NaLi$_3$F$_4$ (space group Pm$\bar{3}$m) was studied in WC (remark: doubtful: it includes the strain energy of another functional's geometry), where its energy of mixing from LiF and NaF in the Fm-3m structure equals 71.72 meV/atom.
Within LDA, Na$_3$LiF$_4$ (space group Pm$\bar{3}$m) (remark: doubtful: the cell and its end members may not have kept one structure) is found to have an energy of mixing from LiF and NaF in the Fm-3m structure of 57.77 meV/atom.
Within PBE+D3(BJ), NaLi$_2$F$_3$ (space group Immm) (remark: doubtful: the cell and its end members may not have kept one structure) is found to have an energy of mixing from LiF and NaF in the Fm-3m structure of 44.75 meV/atom.